Computed values

Q: What does r2SCAN give for Na$_{2}$HgO$_{2}$ in I4/mmm?
A: The energy of formation is -1.21 eV per atom.

Q: What does PBEsol+DMFT at 600 K with a fixed double counting, paramagnetic give for Hf$_{5}$FePd$_{14}$ in P4/m (double counting: fixed, bands: pbesol, kelvin: 600)?
A: The paramagnet's gap by DMFT is 0.0 eV, the mass enhancement by DMFT is 3.04, the electronic heat capacity coefficient γ by DMFT, per formula unit is 100.5 mJ/(mol K²), the paramagnet's largest lasting local moment along one axis by DMFT is 1.56 μB and the largest instantaneous local moment along one axis by DMFT is 2.12 μB.

Task: estimate the r2SCAN result for Ca3RhBi3 in C2/m.
Answer: density 6.46 g/cm³, energy above competing phases 73 meV/atom, cohesive energy 3.41 eV/atom and states at Fermi level 0.49 per eV per atom

Q: What does PBEsol give for Ti$_{2}$Co$_{2}$NiCuIn$_{2}$ in P-4m2?
A: The Young's modulus is 154 GPa.

Task: estimate the r2SCAN result for CaY$_{3}$H$_{8}$ in Pm-3m.
Answer: net moment 0.00 μB per atom

Q: What does r²SCAN+rVV10 give for ZrAs$_{2}$Se$_{5}$ in P-3m1?
A: The volume is 24.2 Å³ per atom.

Q: What does r2SCAN give for Ti2Zn3Sn in Amm2?
A: The energy of formation is -0.27 eV per atom.

Task: estimate the r2SCAN result for iron(III) tantalate (FeTaO$_{4}$) in Pca2$_{1}$.
Answer: volume 11.0 Å³ per atom